First-principles data

cubic ZnCuRuV [F-43m, #216] by HSEsol -> magnetic moment 0.5 Bohr magnetons per atom
tetragonal ZnMnGe [P4/nmm, #129] by LDA (remark: not the ground state) -> magnetic moment 0.7 Bohr magnetons per atom
cubic Co<sub>4</sub>MoTa [F-43m, #216], on the lattice of HfMoCo4 by r2SCAN+rVV10 -> magnetic moment 1.2 Bohr magnetons per atom
orthorhombic NiPtIrHf [Pmmm, #47], on the lattice of TiIrPtNi by LDA -> magnetic moment 0.0 Bohr magnetons per atom
rhombohedral CrBaF<sub>6</sub> [R-3m, #166], at 8 GPa by LDA -> magnetic moment 0.2 Bohr magnetons per atom
cubic AlCo<sub>7</sub> [Fm-3m, #225], -0.75% uniaxial strain along [001] by PBEsol+SOC -> magnetic moment 1.3 Bohr magnetons per atom
cubic ZnIrBa<sub>2</sub>O<sub>6</sub> [Fm-3m, #225], +2% biaxial strain in the (001) plane, other dimensions held by LDA (remark: not the ground state) -> magnetic moment 0.2 Bohr magnetons per atom
monoclinic CdVBr<sub>4</sub> [C2/m, #12] by r2SCAN+D3(BJ) -> magnetic moment 0.5 Bohr magnetons per atom
tetragonal Rh<sub>2</sub>FeNb<sub>3</sub> [P4/mmm, #123] by HSE03 -> magnetic moment 0.4 Bohr magnetons per atom
MgRhF6 [R-3] by r2SCAN -> magnetic moment 0.1 Bohr magnetons per atom
cubic VCsF<sub>3</sub> [Pm-3m, #221] by r2SCAN+D3(BJ) -> magnetic moment 0.0 Bohr magnetons per atom
Ba2RuBO6 [Fm-3m] by PBEsol (remark: not the ground state) -> magnetic moment 0.2 Bohr magnetons per atom